Crystal, Symmetry, System, Theory, Remark, Result
MoSeTe, No. 164, "2D sheet, 2 layers thick", PET-OMAD-S+D3(BJ) (machine-learned potential), -, cleaving energy 1.05 J m⁻²
Sn2Ge2Se2STe, No. 6, -, rev-vdW-DF2, -, CBM effective mass 0.30 m0
Ta3GeSi5, No. 5, "(001) surface, 19.8 Å thick", PBEsol, -, workfunction 4.29 eV
BaSrTi2O6, No. 123, -, LAK, doubtful: it includes the strain energy of another functional's geometry, E_f -3.47 eV per atom
Fe2O3, No. 167, "(10-11) surface, 5.8 Å thick", r²SCAN, "doubtful: the average over energy may be far from the value at the Fermi level itself, and can even change the other way", density of electronic states g(E) within roughly 0.2 eV on either side of the Fermi level 0.358 states/eV per atom
TiSn2S6, P-3m1, "neutral S-on-Sn antisite, 36-atom cell", PBE+D3(BJ), -, average displacement of first-nearest-neighbor atoms away from the defect site -0.102 Å
BiSb3Se3Te3, No. 8, -, PBE+D3(BJ), -, a-axis lattice constant 7.239 Å; b lattice parameter 4.181 Å; unit-cell parameter c 19.50 Å
antifluorite Li2Se, -, "arsenic dopant on a selenium site, 1-in-16 replacement", LDA, -, theoretical widest band gap in the vicinity of the Fermi level 2.263 eV; theoretical HOMO-LUMO energy gap ΔEHL 0.000 eV
WP2, No. 36, "(010) surface, 16.8 Å thick", PBE, -, workfunction 4.92 eV
GaAlNAs, No. 156, "(11-20) surface, 7.0 Å thick", PBE, doubtful: it includes the strain energy of another functional's geometry, surface energy σ -0.10 J m⁻²
Au5Ag, No. 12, -, WC, -, theoretical energy gap 0.00 eV
Ga2Al2AsP3, No. 6, -, MACE-MPA-0 (machine-learned potential), -, E_f -0.49 eV per atom
HfC, -, "thin film exposing the (110) face, ~14 Å thick", PBE, doubtful, density of electronic states g(E) within roughly 0.2 eV on either side of the Fermi level 0.303 states/eV per atom
Ir2Ni, No. 164, "(0001) surface, 12.8 Å thick", PET-OMat-S (machine-learned potential), -, surface energy σ 2.01 J m⁻²
Pt2Ni3, No. 12, "(100) surface, 3.7 Å thick", PBE, -, workfunction 5.26 eV
NbVC, No. 156, "(11-20) surface, 4.5 Å thick", PBEsol, -, density of electronic states g(E) within roughly 0.2 eV on either side of the Fermi level 0.892 states/eV per atom